According to r2SCAN, Y3LuZr2P6 (Amm2) has a formation energy per atom of -1.73 eV/atom.
According to PBEsol, BaSrMg4 (F-43m) has a theoretical band gap of 0.00 eV.
According to PBEsol, Sc2AsTe (C2/m) has a D(E) averaged from about 0.4 eV below to about 0.4 eV above EF of 0.447 states/eV per atom and a highest Γ-point phonon frequency of the simulation cell of 255.8 cm^-1.
According to rVV10, ZnC2N2S2 (C2/m) has a G_VRH of 10.72 GPa, a Young's modulus E in the Hill approximation of 28.05 GPa, a highest Γ-point phonon frequency of the simulation cell of 2108 cm^-1 and a Poisson's ratio νH in the Hill approximation of 0.309.
At the HSE12 level, Cu4As (I4/m) shows a theoretical band gap of 0.00 eV.
According to SCAN+rVV10, GaAlAs2 (P2/m) (same cell size and shape as GaAlP2) (remark: doubtful: the gap is so narrow that the bands may be crossed or inverted) has a theoretical band gap of 0.13 eV.
According to PET-MAD-S 1.6 (machine-learned potential), CuAg3Si2Se6 (P1) (at 1 GPa) has a minimum optical phonon frequency ω_min at the Γ point (imaginary modes negative) of 22.34 cm^-1.
At the SevenNet-0 (machine-learned potential) level, HgZnTe2 (Cm) shows a formation energy per atom of -0.33 eV/atom.